With LAK on r²SCAN geometries, we obtain for α-Ga2O3 (R-3c) with Ge at 3.12% of the Ga positions and a dopant density of 1.3 × 10²¹ /cm³ (periodic dopants in charge state q = 0, undoped lattice parameters from r2SCAN, w/o SOC) (remark: the same calculation in HSE06 missed its lab check) an optical effective mass (undoped host with as many electrons in rigid bands) of 0.438 m_e and a unscreened plasma energy (undoped host with as many electrons in rigid bands) of 2.02 eV.